DFT results

rev-vdW-DF2 predicts that the step in which adsorbed CH₂C and adsorbed O react to give adsorbed CHC and adsorbed OH on Ir(100) (remark: not checked against measurements) has a reaction energy with each species adsorbed separately of -0.36 eV.